Calculated properties

VSi2 (space group P6222), free-standing 0.84 nm thick (0001) film, 4 atomic layers | RPBE on rescaled r2SCAN geometries | density of states at the Fermi level 0.515 states/(eV atom)
Hf0.5Zr0.5O2:Ca (Pca2₁, 3.12% cation-site substitution, 1.56% of O sites vacant for charge balance), (001) film, 0% biaxial strain, Zr16Hf15CaO63 SQS cell, homogeneous polarization switching via the tetragonal phase | HSE06 on r2SCAN+rVV10 geometries | theoretical band gap (at the transition state) 5.54 eV